Simulation summary

AMSET without the carriers' screening of phonons (r2SCAN's bands fitted to HSE06's, with spin-orbit coupling) run on Sb2Te3 in Pnma, orthorhombic, temperature: 600, bands: hse06, carriers: electrons, doping: 19 finished: polar optical phonon scattering rate of electrons in the pure crystal at 600 K = 103.4 per ps, AMSET thermopower at n = 10¹⁹ cm⁻³ and T = 600 K = -385 μV/K
AMSET without the carriers' screening of phonons (r2SCAN's bands fitted to HSE06's, with spin-orbit coupling) run on CsInSb4 in Pnma, temperature: 600, bands: hse06, carriers: electrons, doping: 19 finished: polar optical phonon scattering rate of electrons in the pure crystal at 600 K = 41.5 per ps, AMSET thermopower at n = 10¹⁹ cm⁻³ and T = 600 K = -257 μV/K
AMSET without the carriers' screening of phonons (r2SCAN's bands fitted to HSE06's, with spin-orbit coupling) run on Sn3GeTe4 in R3m, temperature: 600, bands: hse06, carriers: electrons, doping: 19 finished: polar optical phonon scattering rate of electrons in the pure crystal at 600 K = 40.9 per ps, AMSET thermopower at n = 10¹⁹ cm⁻³ and T = 600 K = -299 μV/K
AMSET without the carriers' screening of phonons (r2SCAN's bands fitted to HSE06's, with spin-orbit coupling) run on Ga4SnSb2Te in I-42m finished: polar optical phonon scattering rate of electrons in the pure crystal at 600 K = 8.4 per ps